LiNb₃O₈ [C2/c] / r2SCAN / electron effective mass 1.52 m_e
Ga₄SiGe₃O₁₄ [R3̄m] / PBEsol / electron effective mass 0.22 m_e
Ba3Ga2O6 [I4/mmm] / r2SCAN / electron effective mass 0.39 m_e
BaScAgTe3 [Cmcm] / PBEsol (remark: doubtful: the gap is so narrow that the bands may be inverted) / electron effective mass 0.65 m_e
Cs₃RbHFBr₂ [Pm] / r2SCAN / electron effective mass 0.71 m_e
Hf₃S₅Se [R3] / BEEF-vdW / electron effective mass 0.62 m_e
BeZnCd₂S₄ [P4̄2m] / r2SCAN / electron effective mass 0.22 m_e
K₂ScSbTe₂S₂ [P2/m] / HLE17 / electron effective mass 0.50 m_e
Sn2Hg2ZnS5 [I-4m2] / r2SCAN / electron effective mass 1.26 m_e
K₃AuI₂ [I4/mmm] / r2SCAN+D3(BJ) / electron effective mass 0.64 m_e
Ag2SI4 [I4/m] / WC / electron effective mass 0.51 m_e
InGa4AlP6 [P3m1] / r2SCAN (remark: doubtful) / electron effective mass 0.35 m_e
MgPbTi₂O₆ [Pmm2] / PBEsol (remark: doubtful) / electron effective mass 0.91 m_e
NbSe2H [R3m] / r2SCAN+D3(BJ) / electron effective mass 0.60 m_e
AgBGeO4 [I-4] / r2SCAN / electron effective mass 0.41 m_e
Ag2NaInI4 [P2/m] / r2SCAN / electron effective mass 0.32 m_e
Mg₂Pb₂PAs₃ [C2] / MGGAC / electron effective mass 0.11 m_e
CaTiTeO₆ [P312] / PBEsol / electron effective mass 0.73 m_e
Mg2SnGeP4 [I-4] / SOGGA11 / electron effective mass 0.43 m_e
Sr4SeTe2S [Cmmm] / TASK / electron effective mass 0.37 m_e
SnBiF₅ [C2/c] / TASK (remark: doubtful) / electron effective mass 0.57 m_e
Li₄Te₃S [P1] / r2SCAN / electron effective mass 0.20 m_e
AgPO₃ [C2/m] / r2SCAN+D4 / electron effective mass 0.45 m_e
In₂Sb₂S₃Se₃ [R3m] / TM / electron effective mass 0.27 m_e
SrLaPSe [R3m] / PBEsol / electron effective mass 0.35 m_e
HfZrIr₂As₂ [P4̄m2] / r2SCAN+rVV10 / electron effective mass 0.06 m_e
Pb₃MoO₆ [R3̄] / PBEsol / electron effective mass 0.47 m_e
CaMnSiCO₆ [R3] / PBEsol / electron effective mass 0.65 m_e
NaCuS [P6₃/mmc] / HSE03 / electron effective mass 0.19 m_e
RbCN [Pmmn] / r2SCAN / electron effective mass 1.18 m_e
Na₂KPO₄ [I4̄2m] / r2SCAN / electron effective mass 0.50 m_e
MgHgZnS₃ [Imm2] / mTASK / electron effective mass 0.28 m_e